HISS predicts that SrAg2GeSi in I4mm, no. 107 has a density of states within about 0.2 eV of the Fermi level of 0.257 states/eV per atom. DFT-HSE06 gives Al3Zn2Sn in P4/mmm, no. 123 a density of states within about 0.2 eV of the Fermi level of 0.320 states/eV per atom. MS1 gives Cd4SnSe5 in I4/mmm, no. 139 (+2% axial strain along [110] at fixed cross-section) a density of states within about 0.2 eV of the Fermi level of 0.151 states/eV per atom. DFT-r2SCAN predicts that SrCuSn3 in I4mm, no. 107 (at the lattice parameters of SrCuGe3) has a density of states within about 0.2 eV of the Fermi level of 0.175 states/eV per atom, a Drude plasma energy (mean over directions) of 5.337 eV, a Drude plasma energy (in the basal plane) of 6.297 eV, a Drude plasma energy (along c) of 2.479 eV, a resistivity times mean free path, ρλ (mean over directions) of 22.18 10⁻¹⁶ Ω m² and a resistivity times mean free path, ρλ (in the basal plane) of 16.59 10⁻¹⁶ Ω m². DFT-PBEsol gives Zn2ScPd2 in C2/m, no. 12 (at the lattice parameters of Mg2ScPd2) a density of states within about 0.2 eV of the Fermi level of 0.500 states/eV per atom. SG4 gives PdSnS2 in R-3m, no. 166 a density of states within about 0.2 eV of the Fermi level of 0.557 states/eV per atom and a mean Fermi velocity of 6.391 10⁵ m/s. DFT-HSE06 gives Ru3NiSi2 in P-4m2 a density of states within about 0.2 eV of the Fermi level of 0.613 states/eV per atom. OFR2 gives CGe2Si5 in P3m1, no. 156 a density of states within about 0.2 eV of the Fermi level of 0.067 states/eV per atom. HSE06+D3(BJ) predicts that Hf3S2SeTe3 in R3, no. 146 (-3% (0001) biaxial strain) has a density of states within about 0.2 eV of the Fermi level of 0.179 states/eV per atom, an energy relative to the unstrained cell of 17.62 meV/atom and a mean in-plane stress, positive in tension of -3.867 GPa. DFT-r2SCAN predicts that Sc2Ni2Si in Immm, no. 71 has a density of states within about 0.2 eV of the Fermi level of 0.732 states/eV per atom, a Drude plasma energy (mean over directions) of 4.415 eV and a resistivity times mean free path, ρλ (mean over directions) of 10.90 10⁻¹⁶ Ω m². DFT (LDA) predicts that Ta3Ir5 in Amm2 has a density of states within about 0.2 eV of the Fermi level of 0.572 states/eV per atom. DFT-r2SCAN gives Cu5Ga in Cmmm, no. 65 (+2% (001) biaxial strain) a density of states within about 0.2 eV of the Fermi level of 0.317 states/eV per atom and a mean in-plane stress, positive in tension of 2.328 GPa. DFT-HSE06 gives Hf2Nb2Ga in I4/mmm, no. 139 a density of states within about 0.2 eV of the Fermi level of 0.747 states/eV per atom. GFN1-xTB (tight binding) predicts that Ge8SiC in Imm2, no. 44 has a density of states within about 0.2 eV of the Fermi level of 0.058 states/eV per atom. DFT-PBEsol gives ordered In0.75Al0.25P0.25Sb0.75 in P3m1, no. 156 (at the lattice parameters of In3AlPAs3) a density of states within about 0.2 eV of the Fermi level of 0.128 states/eV per atom. r²SCAN+SOC gives Sc2CuAl in Amm2, no. 38 a density of states within about 0.2 eV of the Fermi level of 0.799 states/eV per atom and a mean Fermi velocity of 3.099 10⁵ m/s. DFT-HSE06 gives MoCuAl4 in I4/mmm, no. 139 a density of states within about 0.2 eV of the Fermi level of 0.131 states/eV per atom. rSCAN predicts that Co2AlGe2 in P-3m1, no. 164 has a density of states within about 0.2 eV of the Fermi level of 0.374 states/eV per atom. HSE06+D3(BJ) gives NbBSe in R-3m, no. 166 (-0.75% strain applied along the [1-100] axis) a density of states within about 0.2 eV of the Fermi level of 0.175 states/eV per atom, an energy relative to the unstrained cell of 0.741 meV/atom and a uniaxial stress, positive in tension of -2.341 GPa. r²SCAN-L predicts that MgScAg2 in Fm-3m, no. 225 has a density of states within about 0.2 eV of the Fermi level of 0.697 states/eV per atom and a mean Fermi velocity of 5.045 10⁵ m/s. DFT-r2SCAN predicts that CdSn4Se4Te in Imm2, no. 44 (at the lattice parameters of CdZn4Se4Te) has a density of states within about 0.2 eV of the Fermi level of 0.390 states/eV per atom. DFT-PBEsol predicts that CaCo2SiSb in I4mm, no. 107 (+2.4% (001) biaxial strain) has a density of states within about 0.2 eV of the Fermi level of 0.775 states/eV per atom, an energy relative to the unstrained cell of 9.208 meV/atom and a mean in-plane stress, positive in tension of 3.478 GPa. MS2 predicts that BaCu2B2 in I4/mmm, no. 139 has a density of states within about 0.2 eV of the Fermi level of 0.316 states/eV per atom. AM05 gives NbMo4Si in Amm2, no. 38 (+2% axial strain along [001] at fixed cross-section) a density of states within about 0.2 eV of the Fermi level of 0.842 states/eV per atom.